DFT results

4H-SiC [P63mc], Co dopant on a C site (CoC), site at 0 0 0.19, multiplicity 2, Wyckoff letter a / DD-RSH-CAM (remark: further charges may be stable) / (0/-1) charge transition level below the CBM 0.48 eV
anatase TiO2, Ta dopant on a Ti site (TaTi) / r²SCAN with HSE06 band edges / (+1/0) charge transition level below the CBM 0.00 eV